- Ag2MgSiSe4 (space group I-4): r2SCAN meta-GGA formation energy -0.6 eV/atom
- Cs2NaSbBr6 (space group Fm-3m): r2SCAN+rVV10, without spin-orbit coupling, over all directions conduction-band effective mass 0.46 m0